Computed values

crystal, space group, case, theory, remark, result, lab value
Ti4SiN2, Cmcm, "C substituting for N, 1 in 12", GGA-PBEsol, -, substitution energy E_sub 1.91 eV, -
MoSn3S4Te4, Cm, "Bi substituting for Te (4-fold site), 1 in 8", LDA, "doubtful: the cells may differ in a second way, such as a distortion that only some of them made, so their differences needn't come from the stated change", average DOS within approximately ±0.4 eV of the Fermi level 0.468 states/eV per atom, -
tetragonal SiS2, I-42d, "Cr substituting for Si, 1 in 8", HSE, -, substitution energy E_sub 2.62 eV, -
Rh6Mg4InGa, "I4/mmm, No. 139", -, GGA-PBEsol, -, calculated VBM–CBM gap 0.00 eV, -
Sc2AlSi2, P4/mbm, "neutral Si vacancy, 30-atom cell, from the pure elements", MACE-MPA-0 (machine-learned potential), -, defect formation energy 1.56 eV, -
(11-20)-oriented ζ-Ti4N3 surface, -, 7.4 Å slab, optPBE-vdW, -, average DOS within approximately ±0.2 eV of the Fermi level 0.589 states/eV per atom, -
Hf3TaSe8, P2/m, "sheet, 2 layers", rev-vdW-DF2, -, average DOS within approximately ±0.2 eV of the Fermi level 0.293 states/eV per atom, -
YZn2O6, P-31m, -, r²SCAN, -, formation energy -1.13 eV atom⁻¹, -
(001)-oriented BaCrO4 surface, "Cmcm, No. 63", 15.9 Å slab, HSE, -, mean nearest-neighbour (NN) spacing 1.803 Å; slab thickness between the outermost nuclei 14.54 Å; shortest interatomic distance 1.609 Å, -
CsKAs2F8, "C2, No. 5", -, HSE, -, calculated VBM–CBM gap 6.16 eV, -
(100)-oriented B19 MoRh surface, "Pmma, No. 51", 11.0 Å slab, HSE03, -, work function 4.61 eV, -
HfSn2PtSe8, "Cm, No. 8", -, PET-OMAD-S+D3(BJ) (machine-learned potential), -, lowest optical phonon frequency at Γ (imaginary shown as negative) 32.47 cm-1, -
La2Ni7, "R-3m, No. 166", -, r²SCAN, -, formation energy -0.26 eV atom⁻¹, "La2Ni7 (P63/mmc): formation enthalpy -216 kJ/mol, or -0.249 eV/atom"
TiRuFeGe, F-43m, "(110) surface, 4.2 Å film", LDA, -, maximum spin magnetic moment on a single atom 0.971 μB, -
(100)-oriented TaV5C4 surface, "C2/m, No. 12", 18.4 Å slab, HSE, doubtful: it includes the strain energy of another functional's geometry, surface energy γ 2.60 J m⁻², -
TiSnPtS6, "R3, No. 146", "nanosheet, 1L nanosheet", r2SCAN+D3(BJ), -, formation energy -0.76 eV atom⁻¹, -
ZrTiV2N4, "R-3m, No. 166", "B dopant on a N site (next to 3 Ti and 3 Zr), 4.17% B doping", OFR2, "doubtful: the cells may differ in a second way, such as a distortion that only some of them made, so their differences needn't come from the stated change", average DOS within approximately ±0.4 eV of the Fermi level 0.560 states/eV per atom, -
(11-20)-oriented Ca2BiSb surface, "R3m, No. 160", 7.3 Å slab, LDA, doubtful, work function 4.02 eV, -
Ca2MnBiO6, "C2/m, No. 12", -, r²SCAN, -, volume per atom 12.5 Å3/atom, -
MoCo5Pt6, "Immm, No. 71", -, PET-OMat-S (machine-learned potential), without LO-TO splitting, highest-frequency Γ mode without LO–TO splitting 234 cm-1, -
TiTaZnC, R3m, "(11-20) surface, 9.2 Å film", LDA, -, average DOS within approximately ±0.2 eV of the Fermi level 0.647 states/eV per atom, -
(11-20)-oriented BaRhTeO6 surface, "P312, No. 149", 5.2 Å slab, HSE, -, electron affinity χ 4.65 eV, -
NiAuZn6, "P4/mmm, No. 123", "neutral vacant Au site, 32 atoms/cell", HISS, -, average DOS within approximately ±0.4 eV of the Fermi level 0.229 states/eV per atom, -
LiN3, R-3m, "C substituting for N (1-fold site), 1 in 24", r²SCAN, -, substitution energy E_sub 2.69 eV, -